DFT results

At the PBEsol+DMFT at 600 K with no U on the anions level, MgNbO3 (R3c) (double counting: following, bands: pbesol, kelvin: 600) shows a DMFT magnetic-ion character of the band-edge states (lesser of the two edge values, 0 if there is no gap or a broad band defines it) of 0.00 %.
According to DFT-r2SCAN, H6MgSc3 (R-3m) has a net spin moment of 0.00 Bohr magnetons per atom.
According to DFT-r2SCAN, Fe21Mg7NO39Zn2 (Cm) has an E_f of -1.86 eV/atom.
At the DFT-r2SCAN level, CrRhSn2 (Amm2) shows a density of 8.05 g/cm^3, a ΔE vs. competing phases of 120 meV per atom, an E_coh per atom of 4.05 eV/atom and a total DOS at the Fermi energy of 0.38 per eV per atom.